the aqueous cleavage of the Si-N bond of Si(NHSiH3)F2-NHSiH3 (a cluster model of silicon nitride) by two HF, 3 further explicit waters, etchant at 1 mol/L, its parts already together, associative path by ωB97M-V/SMD//B3LYP-D4 (remark: this method missed its lab check) → E_elec(PC) rel. to isolated reactants -172.9 kJ mol⁻¹
Ge(OH)2F-GeH3 + HF reaction in water (Ge-Ge cleavage, Ge cluster model), 3 further explicit waters, etchant at 1 mol/L, associative path by ωB97M-V/SMD//B3LYP-D4 (remark: this method missed its lab check) → E_elec(PC) rel. to isolated reactants -34.8 kJ mol⁻¹
the aqueous cleavage of the Si-Ge bond of Si(GeH3)(OH)2-GeH3 (a cluster model of SiGe) by OH⁻, 2 further explicit waters, etchant at 1 mol/L, associative path by ωB97M-V/SMD//B3LYP-D4 (remark: this method missed its lab check) → E_elec(PC) rel. to isolated reactants -170.0 kJ mol⁻¹
aqueous Si–N hydrolysis (cluster: Si(NH2)3-NHBH2, model for: SiBN, reagent: H2O, assisting species: H3PO4), 3 further explicit waters, etchant at 1 mol/L, associative path by ωB97M-V/SMD//B3LYP-D4 (remark: this method missed its lab check) → E_elec(PC) rel. to isolated reactants -215.2 kJ mol⁻¹
the aqueous cleavage of the Si-O bond of Si(OSiH3)(OH)F-OSiH3 (a cluster model of SiO2) by H2F3⁻, 3 further explicit waters, etchant at 1 mol/L, associative path by ωB97M-V/SMD//B3LYP-D4 (remark: this method missed its lab check) → E_elec(PC) rel. to isolated reactants -86.1 kJ mol⁻¹
the aqueous cleavage of the Si-N bond of Si(OH)3-NHSi(OH)3 (a cluster model of silicon nitride) by water (helped by NH3), 3 further explicit waters, etchant at 1 mol/L, associative path by ωB97M-V/SMD//B3LYP-D4 (remark: this method missed its lab check) → E_elec(PC) rel. to isolated reactants -101.9 kJ mol⁻¹
Si–Si bond rupture in aqueous medium with HF2⁻ as the etching species (silicon represented by the cluster SiH(SiH3)2–SiH3), 2 further explicit waters, etchant at 1 mol/L, associative path by ωB97M-V/SMD//B3LYP-D4 (remark: this method missed its lab check) → E_elec(PC) rel. to isolated reactants -100.4 kJ mol⁻¹
SiGe oxide etching by H2F3⁻(aq) (cluster Si(OH)3-OGe(OH)3, Si-O bond broken), 3 further explicit waters, etchant at 1 mol/L, associative path by ωB97M-V/SMD//B3LYP-D4 (remark: this method missed its lab check) → E_elec(PC) rel. to isolated reactants -91.7 kJ mol⁻¹
the aqueous cleavage of the Zr-O bond of Zr(OH)F2-OZr(OH)3 (a cluster model of ZrO2) by HF2⁻, 3 further explicit waters, etchant at 1 mol/L, a path on which the metal first binds the new group by ωB97M-V/SMD//B3LYP-D4 (remark: this method missed its lab check; includes the metal's uptake of water; the metal may hold too few waters; forms with a further bridge, which can be much lower, were left out) → E_elec(PC) rel. to isolated reactants -227.5 kJ mol⁻¹
reaction Si(OSiH3)(OH)2-OH + HF + H3PO4 (aq, Si-O cleavage, SiO2 cluster model), 3 further explicit waters, etchant at 1 mol/L, its parts already together, associative path by ωB97M-V/SMD//B3LYP-D4 (remark: this method missed its lab check) → E_elec(PC) rel. to isolated reactants -65.2 kJ mol⁻¹
Ga-As bond breaking by HF(aq) in GaAs modeled as a Ga(OH)2(H2O)-AsH2 cluster, 6 further explicit waters, etchant at 1 mol/L, a path on which the metal first binds the new group by ωB97M-V/SMD//B3LYP-D4 (remark: this method missed its lab check; includes the metal's uptake of water; the metal may hold too few waters) → E_elec(PC) rel. to isolated reactants -97.3 kJ mol⁻¹
the aqueous cleavage of the Si-O bond of SiF3-OSi(OH)3 (a cluster model of SiO2) by HF, 2 further explicit waters, etchant at 1 mol/L, associative path by ωB97M-V/SMD//B3LYP-D4 (remark: this method missed its lab check) → E_elec(PC) rel. to isolated reactants -54.9 kJ mol⁻¹
hydrated F⁻ cleaving the Si-Si bond of SiH3-SiH3, a cluster model of silicon, 6 further explicit waters, etchant at 1 mol/L, associative path by ωB97M-V/SMD//B3LYP-D4 (remark: this method missed its lab check) → E_elec(PC) rel. to isolated reactants -93.0 kJ mol⁻¹